Simulation summary

formula  space group  theory  remark  net magnetization [μB/atom]
Zn$_{2}$GaPN$_{4}$  I$\bar{4}$  r²SCAN  -  0.00
Co2ZnB  C2/m  r²SCAN+rVV10  -  0.00
cubic Li$_{3}$Bi  -  r²SCAN+rVV10  -  0.00
Tb2SeS  R-3m  r²SCAN  4f moments left out  0.00
Mg2AlAsN4  Pmn21  HSE  -  0.00
Bi$_{8}$SnSi$_{7}$O$_{28}$  Cm  r²SCANh  -  0.00
NaCl-type DySe  -  r²SCAN  4f moments left out  0.00
zinc-blende SnC  F-43m  r²SCAN+rVV10  -  0.00
NaTa$_{3}$O$_{8}$ (sodium tantalum oxide)  P2$_{1}$/c  r²SCAN  -  0.00
intermetallic Mn$_{3}$Ni$_{9}$In$_{3}$Al  Pm$\bar{3}$m  r²SCAN  -  0.97
Ni5(SeO3)4Br2  P-1  r²SCAN+U  -  0.00
Sc$_{2}$In$_{4}$O$_{9}$ (scandium indium oxide)  P$\bar{3}$c1  r²SCAN+rVV10  -  0.00
zircon-type HoCrO$_{4}$  -  r²SCAN+rVV10  4f moments left out  0.17
Ag$_{2}$HgSiSe$_{4}$  I$\bar{4}$2m  r²SCAN+rVV10  -  0.00
CsBrO$_{4}$  I4$_{1}$/amd  r²SCAN+rVV10  -  0.00
V$_{5}$B$_{6}$ (vanadium boride)  Cmmm  r²SCAN+rVV10  -  0.00